crystal & case & theory & remark & result \\
\hline
SiO2 on Si(001), model 2 & Si dangling bond (backed by three Si, a centre of the Pb family) near the interface, 1.1 Å deep in Si, measured from interface 1 & HISS & one site in one model; the same calculation in HSE06 failed its lab check & thermodynamic transition level ε(0/-1) relative to the Si valence band maximum 1.31 eV \\
H interstitial near the interfaces of a HfO2/SiO2/Si(001) gate stack & d = 0.7 Å into Si from interface 1, upper SiO2/Si(001) face, 2-fold Si coordination for q = +1, 1-fold for q = -1 & HSE06 hybrid DFT & one site in one model; a metastable level; this method missed its lab check & thermodynamic transition level ε(0/-1) relative to the Si valence band maximum 0.91 eV; (0/-1) charge transition level below the CBM of Si 0.21 eV; (0/-1) charge transition level above the VBM of amorphous SiO2 4.87 eV; thermodynamic transition level (0/-1), energy below the conduction band minimum of amorphous SiO2 2.60 eV; (0/-1) charge transition level above the VBM of amorphous HfO2 4.11 eV; thermodynamic transition level (0/-1), energy below the conduction band minimum of amorphous HfO2 1.44 eV \\
threefold-coordinated Si atom (Si_3≡Si•) near the interface of Hf0.5Zr0.5O2/SiO2 on Si(001) & 0.7 Å inside the Si from interface 4, where its bottom (001) surface meets SiO2 & TASK & one site in one model; the same calculation in HSE06 failed its lab check & thermodynamic transition level ε(0/-1) relative to the Si valence band maximum 0.63 eV \\
Si2=N• dangling bond near the Si3N4/Si(001) interface & at a depth of 4.2 Å in amorphous Si3N4 from interface 2 & HISS & one site in one model; one charge is only metastable; the glass itself may hold the carrier; the same calculation in HSE06 missed its lab check & thermodynamic transition level ε(0/-1) relative to the Si valence band maximum -0.24 eV \\
interstitial H near the Si4O5N2/Si(001) interface & depth of 0.5 Å in amorphous Si4O5N2 from interface 1, 1 Si neighbor(s) in charge state +1, 1 Si neighbor(s) in charge state -1 & TASK & one site in one model; one charge is only metastable; includes a wider rearrangement of the stack; a lower state of another sort isn't counted; the H stays a proton, with its electrons on the stack's own atoms; not converged with the cell's size; the same calculation in HSE06 missed its lab check & thermodynamic transition level ε(0/-1) relative to the Si valence band maximum -0.51 eV \\
Si2=N• dangling bond near the Si2N2O/Si(001) interface & at a depth of 4.7 Å in amorphous Si2N2O from interface 2 & HSE06 hybrid DFT & one site in one model; one charge is only metastable; this method missed its lab check & thermodynamic transition level ε(0/-1) relative to the Si valence band maximum -0.33 eV \\
near-interface Si vacancy in HfO2/Si(001) & interface 1: upper (001) face of Si next to HfO2, distance into Si: 1.7 Å, site coordination: 4 Si & r2SCAN meta-GGA & one site in one model; one charge is only metastable; the carrier is trapped on other atoms nearby; not converged with the cell's size; the same calculation in HSE06 missed its lab check & thermodynamic transition level ε(-1/-2) relative to the Si valence band maximum 0.85 eV \\
interstitial H near the Al2O3/Si(001) interface & 0.2 Å into the Si from interface 2, the lower (001) face of Si against Al2O3, bonded to 1 O at charge +1, bonded to 1 Si at charge -1 & HISS & one site in one model; a metastable level in HSE06; the same calculation in HSE06 missed its lab check & thermodynamic transition level ε(0/-1) relative to the Si valence band maximum 0.21 eV \\